* low-cristobalite SiO$_2$ (101) facet terminated by single silanols at 4.9/nm², Sb atom (in C2H5OSb; bonded to O, and to O of the surface) of the adsorbed product of the step O-Sb(OEt)2* + H → O-Sb(OEt)* + EtOH (earlier: Sb(OEt)3 binds at O-H and loses OEt as EtOH), at a coverage of 0.61/nm²: r2SCAN ΔSCF on r2SCAN+rVV10 geometries (remark: not checked against measurements; the product may have lower forms; about the mean of a spin-split line) initial-state part of the Sb 3d5/2 shift (relative to Sb bonded to 3 O in gaseous Sb(OEt)3) 0.29 eV